DFT results

When tetragonal ErZrBi in #129 is calculated with LDA (VWN), the spin polarization around the Fermi energy is -88.82 % and the largest local magnetic moment (spin contribution) is 2.344 μ_B.

When HfAlIr2 in Fm-3m is calculated with HSE06, the density of states N(E) averaged over approximately EF ± 0.2 eV is 0.721 states/eV per atom and the average vF is 4.009 10⁵ m/s.

When CdZnTiSe4 in I-4 is calculated with HSE06, the calculated minimum vertical band gap is 2.510 eV and the directional harmonic mean hole mass ⟨1/mh*⟩⁻¹ is 1.804 m_e.

When Ba3Pb2Si2 in Immm is calculated with r²SCAN, the formation energy per atom is -0.54 eV per atom.